{"compound": "MoNi4Pt3", "space_group": "Immm", "method": "DFT-r2SCAN", "atomic volume [Å^3/atom]": 13.1}
{"compound": "GaZn₂Au₄", "space_group": "Cmcm, #63", "method": "DFT-r2SCAN", "density of states at the Fermi level [per eV per atom]": 0.27}
{"compound": "Pt₂SrBa₂", "space_group": "C2/m, #12", "method": "DFT-r2SCAN", "bare conduction-electron plasma energy E_p [eV]": 2.55, "lowest principal unscreened plasma frequency [eV]": 2.20, "lowest volume plasmon energy E_p [eV]": 6.69, "α_s (opaque sample) [%]": 57, "fraction of daylight transmitted by a 10-nm-thick film [%]": 43, "spectral extent of optical hyperbolicity [eV]": 0.00}
{"compound": "Fe₇Mn", "space_group": "Im3̄m, #229", "method": "r2SCAN + spin-orbit coupling", "local orbital moment on Mn for spin quantisation along the a axis [μ_B]": -0.008}
{"compound": "Na₃Yb₂B₃O₉", "space_group": "Amm2, #38", "method": "DFT-r2SCAN", "hull distance [meV per atom]": 15, "E_coh [eV/atom]": 5.75, "density [g cm⁻³]": 5.36, "E_form (SOC) [eV/atom]": -2.742}
{"compound": "PtCa₂Ge₃", "space_group": "P6/mmm, #191", "method": "DFT-r2SCAN", "(ρλ)_max (worst transport axis) [×10⁻¹⁶ Ω m²]": 41.4}
{"compound": "V₄Pd₃CaO₁₂", "space_group": "R3̄, #148", "method": "r2SCAN+U", "magnetization M [μ_B/atom]": 0.20}
{"compound": "PdCuAsO₆", "space_group": "P3̄1c, #163", "method": "DFT-r2SCAN", "(ρλ)_max (worst transport axis) [×10⁻¹⁶ Ω m²]": 68.2, "current spin polarisation P [%]": -100}
{"compound": "CdPbCs₂O₄", "space_group": "I4̄, #82", "method": "DFT-r2SCAN", "hull distance [meV per atom]": 50, "E_coh [eV/atom]": 3.36, "density [g cm⁻³]": 6.17, "E_form (SOC) [eV/atom]": -1.255}
{"compound": "ErI₃O₉", "space_group": "P2₁/c, #14", "method": "DFT-r2SCAN", "electron effective mass [m0]": 2.40}
{"compound": "Co₄TiSc₃", "space_group": "P4/mmm, #123", "method": "DFT-r2SCAN", "lightness (L*)": 76, "CIELAB a*": -2, "CIELAB yellow-blue coordinate b*": -3, "chroma C*": 3}
{"compound": "BiPmRb₂S₄", "space_group": "P2/m, #10", "method": "r2SCAN+rVV10", "average partial charge on rubidium by Bader partitioning [e]": 0.80, "average partial charge on promethium by Bader partitioning [e]": 1.96, "average partial charge on bismuth by Bader partitioning [e]": 1.39, "average partial charge on sulfur by Bader partitioning [e]": -1.23}
{"compound": "MnCu₂Cl₆", "space_group": "P2₁/c, #14", "method": "r2SCAN+U", "atomic volume [Å^3/atom]": 21.4}
{"compound": "AlZr₂C", "space_group": "R3̄m, #166", "method": "DFT-r2SCAN", "formation energy per atom [eV/atom]": -0.72}
{"compound": "MnCaO₂", "space_group": "P4/mmm, #123", "method": "r2SCAN+U", "magnetization M [μ_B/atom]": 0.00}
{"compound": "ZrCuTlTeS₂", "space_group": "Cmcm, #63", "method": "r2SCAN+rVV10", "Im ε_inter at ħω = 0.5 eV": 0.95, "Im ε_inter at ħω = 0.75 eV": 0.66, "Im ε_inter at ħω = 1 eV": 1.6, "Im ε_inter at ħω = 1.25 eV": 2.0, "Im ε_inter at ħω = 1.5 eV": 2.9, "Im ε_inter at ħω = 2 eV": 8.6}
{"compound": "antiperovskite RhFe₃N", "method": "DFT-r2SCAN", "n(Fe 3d) per atom summed over filled states": 6.5, "centroid of the occupied Fe 3d PDOS (E_F = 0) [eV]": -3.26, "n(Rh 4d) per atom summed over filled states": 8.5, "centroid of the occupied Rh 4d PDOS (E_F = 0) [eV]": -2.47, "n(N 2p) per atom summed over filled states": 4.4, "centroid of the occupied N 2p PDOS (E_F = 0) [eV]": -6.64}
{"compound": "Nb3VRu4", "space_group": "P4/mmm", "method": "DFT-r2SCAN", "formation energy per atom [eV/atom]": -0.26}
{"compound": "K₂Mn₃H₄P₄O₁₂", "space_group": "R3̄m, #166", "method": "r2SCAN+U", "spacing between the uppermost valence band and the next one of like spin [eV]": 0.01}
{"compound": "C₃₀H₂₀Cu₄N₂O₁₆", "space_group": "P1̄, #2", "method": "r2SCAN+rVV10", "B_0 [GPa]": 33}
{"compound": "ordered Mg₀.₂₅Cd₀.₂₅Zn₀.₅S", "space_group": "I4̄2m, #121", "method": "DFT-r2SCAN", "rigidity modulus [GPa]": 25.4, "elastic modulus [GPa]": 67.8, "Poisson ratio": 0.33, "density [g cm⁻³]": 3.79, "bulk modulus (K) [GPa]": 68.3, "elastic anisotropy (universal index)": 0.98}
{"compound": "La3MnFe8", "space_group": "R3m", "method": "DFT-r2SCAN", "average partial charge on lanthanum by Bader partitioning [e]": 0.97, "average partial charge on manganese by Bader partitioning [e]": 0.27, "average partial charge on iron by Bader partitioning [e]": -0.40}
{"compound": "MgAuAs", "space_group": "F-43m", "system": "197Au Mössbauer spectrum", "method": "DFT-r2SCAN", "Au quadrupole splitting [mm/s]": 0.00}
{"compound": "GaCuPtMn", "space_group": "F4̄3m, #216", "method": "DFT-r2SCAN", "log-log slope of magnetic moment versus volume": 0.42, "bulk modulus (K) [GPa]": 156}
{"compound": "Hf3RhPd2Al3", "space_group": "P-62m", "method": "DFT-r2SCAN", "n(Hf 5d) per atom summed over filled states": 2.9, "centroid of the occupied Hf 5d PDOS (E_F = 0) [eV]": -2.55, "n(Rh 4d) per atom summed over filled states": 8.4, "centroid of the occupied Rh 4d PDOS (E_F = 0) [eV]": -3.04, "n(Pd 4d) per atom summed over filled states": 9.1, "centroid of the occupied Pd 4d PDOS (E_F = 0) [eV]": -4.22}
{"compound": "MoZnTeO₆", "space_group": "P2₁2₁2, #18", "method": "r2SCAN+rVV10", "band gap pressure coefficient [meV/GPa]": -41.7, "theoretical dE_g/d ln V [eV]": 2.66, "theoretical rate of change of the minimum vertical gap with the natural logarithm of volume [eV]": 2.68, "bulk modulus (K) [GPa]": 63.8}
{"compound": "PuNa₂KCl₆", "space_group": "R3, #146", "method": "r2SCAN+rVV10", "saturation magnetization [T]": 0.21}
{"compound": "Al₃Rh₂Hf₃", "space_group": "P6̄2m, #189", "method": "DFT-r2SCAN", "R at λ = 450 nm [%]": 55, "R at λ = 550 nm [%]": 59, "R at λ = 633 nm [%]": 59, "R at λ = 650 nm [%]": 59}
{"compound": "Au₂AgTi", "space_group": "P4/mmm, #123", "method": "DFT-r2SCAN", "optical absorption per unit volume of a small spherical particle in water between 400 and 700 nm [μm²/μm³]": 21, "optical absorption per unit volume of a small spherical particle in water between 700 and 1350 nm [μm²/μm³]": 4.5}
{"compound": "pyrite-type GeN2", "space_group": "Pa-3", "method": "DFT-r2SCAN", "electron effective mass [m0]": 0.55}
{"compound": "Ag₄MgCa₃", "space_group": "P4/mmm, #123", "method": "DFT-r2SCAN", "lightness (L*)": 91, "CIELAB a*": -1, "CIELAB yellow-blue coordinate b*": 5, "chroma C*": 5}
{"compound": "CuSCN", "space_group": "P63mc", "method": "DFT-r2SCAN", "ratio of bulk to shear moduli (K/G)": 3.22, "v_l [km/s]": 5.01, "transverse speed of sound [km/s]": 2.35, "mean sound velocity v_m [km/s]": 2.64, "Debye temperature (Θ_D) [K]": 306, "minimal lattice thermal conductivity (k_min) [W/m-K]": 0.82}